Simulation summary

Hf2Zr6SiCN4 (C2, #5) was studied in PET-MAD-S 1.6 (machine-learned potential), where its E_f equals -1.34 eV per atom. Within PBEsol, a (010)-oriented Ta2Nb7 surface (C2/m, #12) (4.6 Å film) (remark: doubtful) is found to have a density of states N(E) averaged over approximately EF ± 0.2 eV of 1.327 states/eV per atom. An As_Se center (site 3 of 3) in a sheet of In4Se3S (1 in 12) was studied in HISS, where its theoretical maximum gap around the Fermi energy equals 1.224 eV, its theoretical energy separation between the highest filled and lowest empty states equals 1.180 eV, its total magnetization of the cell equals 1 μ_B and its max. atomic spin moment ms equals 0.410 μ_B. Within PBEsol, K2Li2TiS4 (P1, #1) (remark: doubtful) is found to have a mh* (harmonic average over directions) of 4.987 m_e.